Computed values

alpha-Al₂O₃ in #167, carbon–hafnium complex (C_Al–Hf_Al) by HSE06 hybrid DFT (remark: C_Al–Hf_Al(-4) can rearrange into a lower defect; C_Al–Hf_Al(-4) has rearranged away from the named sites; the host may rearrange around C_Al–Hf_Al(-4); C_Al–Hf_Al(-4) may not be converged; shallow levels aren't counted) => most negative stable charge state -4 e